Ga2Te5 (space group C2/m) by r2SCAN+rVV10 → b-axis hole effective mass 0.18 m0, hole effective mass mh* at 21° from [001] 0.48 m0, valence-band hole effective mass at an angle of 21° to the reciprocal axis a* 2.4 m0
La-Ir-Ga-Al compound La2Ir3GaAl4 (space group P-4m2, No. 115) by r2SCAN (remark: metallic, and in good metals electrons carry most of the heat) → bulk/shear modulus ratio 5.01, longitudinal elastic wave velocity (vl) 4.15 km/s, speed of sound (transverse waves) 1.65 km/s, mean sound velocity vm 1.87 km/s, TD 208 K, minimum lattice thermal conductivity 0.58 W/mK
calcium bismuth tantalum oxide (Ca2BiTaO6) (space group P2_1/m, No. 11) by r2SCAN shifted to the HSE06 gap → n(0) 2.21, optical dielectric constant 4.90, refractive index at 589 nm 2.31, zero-frequency electronic birefringence Δn(0) 0.101, birefringence at 589 nm 0.131, direct absorption onset at α = 1 μm⁻¹ 2.88 eV
C4H6ClN3O5 (space group Pca2_1, No. 29) by r2SCAN+rVV10 shifted to the HSE06 gap → real part of the refractive index for E ∥ a at 589 nm 1.85, RI at 589 nm (along b) 1.68, refractive index along the c axis at 589 nm 1.67
calcium zinc gallium silicide (Ca2Zn4Ga3Si) (space group P-4m2, No. 115) by r2SCAN → imaginary part of the interband dielectric function at 3 eV 19, imaginary part of the interband dielectric function at 5 eV 6.0
actinium copper zinc phosphide (AcCuZnP2) (space group P3m1, No. 156) by r2SCAN → electron effective mass m* 0.36 m0
palladium platinum antimonide (Pd2Pt8Sb) (space group C2/m, No. 12) by r2SCAN → Sb quadrupolar coupling constant CQ (absolute value) 46.4 MHz, position of the highest-frequency peak in the antimony NQR spectrum 12.7 MHz
SiH4Se (space group Amm2) by r2SCAN+rVV10 → hole effective mass along [001] 0.84 m0, b-axis hole effective mass 0.99 m0, hole effective mass along the a axis 4.1 m0
C14H8Cl2CuO4 (space group P21/c) by r2SCAN+rVV10 → per-atom electron population of the occupied O(2p) states 4.7, oxygen 2p band centre (filled states only, valence band top at zero) -4.66 eV, per-atom electron population of the occupied Cl(3p) states 5.1, chlorine 3p band centre (filled states only, valence band top at zero) -3.63 eV
foordite (Nb2SnO6) by r2SCAN → shear modulus 58.8 GPa, Young's modulus of elasticity 150 GPa, Poisson's ratio σ 0.28, density 5.67 g/cc, inverse volume compressibility 107 GPa, universal anisotropic index 0.52
lanthanum rhodium iridium germanide (La2Rh3IrGe4) (space group P-4m2, No. 115) by r2SCAN → La 5d PDOS at EF (states/eV/La atom) 0.69, La 4f PDOS at EF (states/eV/La atom) 0.096, Rh 4d PDOS at EF (states/eV/Rh atom) 0.46, Ir 5d PDOS at EF (states/eV/Ir atom) 0.35, Ge 4s PDOS at EF (states/eV/Ge atom) 0.034, Ge 4p PDOS at EF (states/eV/Ge atom) 0.24
Ru-Pd-Pt compound RuPd2Pt2 (space group R-3m, No. 166) by r2SCAN → Pd quadrupolar coupling constant CQ (absolute value) 11.2 MHz, position of the highest-frequency peak in the palladium NQR spectrum 3.35 MHz